Simulation summary

| Compound | Theory | Remark | per-path rate constant for adatom hopping on the terrace at 25 °C [s⁻¹] | per-path rate constant for adatom hopping on the terrace at 100 °C [s⁻¹] | per-path rate constant for adatom hopping on the terrace at 250 °C [s⁻¹] | per-path rate constant for adatom hopping on the terrace at 400 °C [s⁻¹] |
|---|---|---|---|---|---|---|
| single Rh adatom at a close-packed step on vicinal Cu(100) | transition-state theory on RPBE with r2SCAN+rVV10's prefactor | the same calculation in r2SCAN+rVV10 missed its lab check on barriers; the adatom is metastable, as it's lower once it enters or rearranges the surface | 0.010 | 8.6 | 19000 | 1.4e+06 |